Formula; Symmetry; System; Functional; Remark; Surface energy γ [J/m^2]; measured
η-AuSn4; Ccce, no. 68; (001) surface plane, 13.3 Å thick film; GGA-PBEsol; doubtful: it includes the strain energy of another functional's geometry; 0.62; -
B1 hafnium carbide; -; (001) surface plane, 20.9 Å thick film; DFT-LDA; doubtful: it includes the strain energy of another functional's geometry; 2.12; HfC (phase not stated): mean surface energy = 1.825 J/m² (1773 K, multiphase equilibrium)
ZrTiSi2; Pmn21, no. 31; (100) surface plane, 7.4 Å thick film; rev-vdW-DF2; doubtful: it includes the strain energy of another functional's geometry; 2.08; -
rock-salt TlBr; Fm-3m; (001) surface, 6.8 Å film; PBE+rVV10L; doubtful: it includes the strain energy of another functional's geometry; 0.12; -
GaNbSi2; P21, no. 4; (001) surface plane, 10.0 Å thick film; GGA-PBE; doubtful: it includes the strain energy of another functional's geometry; 0.69; -
TaNbN; P4/nmm, no. 129; (100) surface plane, 7.8 Å thick film; PBE+rVV10L; doubtful: it includes the strain energy of another functional's geometry; 2.69; -
zinc-blende AlP; F-43m; (110) surface, 7.7 Å film; GGA-PBE; doubtful: it includes the strain energy of another functional's geometry; 0.89; -
zinc-blende MgSe; F-43m; (110) surface, 12.6 Å film; GGA-PBE; doubtful: it includes the strain energy of another functional's geometry; 0.45; -